DFT results

Calculations on the etch step PF3(g) → F (on 1 Ge) + PF2 (on 1 Ge) (PF3 breaking its P-F bond) on bare Ge(111), with adatoms and rest atoms (2×2) (periodic slab with a lateral area of 1.66 nm²) with RPBE//r2SCAN+rVV10 (remark: not checked against measurements) yield an adsorption energy before reaction (negative if bound) of 0.13 eV and a reaction energy (from the separated reactants to the product) of 0.17 eV. Calculations on the reaction Al-O-H* + SiH(NMe2)3 → Al-O-SiH(NMe2)2* + HNMe2 (next cycle's ligand exchange; following O-H* + AlMe3 → O-AlMe2* + CH4 and then O-AlMe2* + H2O → O-AlMe(OH)* + CH4 and then O-AlMe(OH)* + H2O → O-Al(OH)2* + CH4; the grafted Al is bonded to one O and one OH of the surface) on α-cristobalite SiO2(101) with 4.9 single silanols per nm² (1.63 nm² cell) with r2SCAN+rVV10 (remark: the saddle covers only part of the step; the starting surface has a lower form) yield a H-N distance at the transition state (a bond that the reaction forms) of 1.03 Å, a Si-O distance at the transition state (a bond that the reaction forms) of 1.85 Å, a H-O distance at the transition state (a bond that the reaction forms) of 1.16 Å, a O-H distance at the transition state (a bond that the reaction breaks, shorter of two) of 1.27 Å, a O-H distance at the transition state (a bond that the reaction breaks, longer of two) of 1.80 Å and a Si-N distance at the transition state (a bond that the reaction breaks) of 1.96 Å. With r2SCAN+rVV10, we obtain for wurtzite AlN with In on 4.17% of the cation sites and Y on 4.17% of the cation sites (stress-free, one quasi-random Al44In2Y2N48 cell, uniform polarization reversal through the layered hexagonal structure) (remark: not checked against measurements) a switching barrier of 240.3 meV per formula unit, an energy of the reversed state relative to the start, with the dopants left in place of 2.4 meV per formula unit and a spontaneous polarization (half the charge switched along c) of 129.8 μC/cm². With PBEsol on HSE06 geometries, we obtain for a nearest-neighbor Ga<sub>As</sub>–H<sub>i</sub> pair in ZB gallium(III) arsenide (charge 0, spin 1/2, about Cs symmetry, nucleus: As with 4 Ga at 2.43 to 2.46 Å, 3.87 Å from the atom with the most spin) (remark: the isotropic part lacks core polarization; in a test radical the isotropic part was over 25% off the all-electron value) an isotropic ⁷⁵As hyperfine coupling a of 31.6 MHz and an axial ⁷⁵As hyperfine coupling b (A∥ = a + 2b) of 20.4 MHz.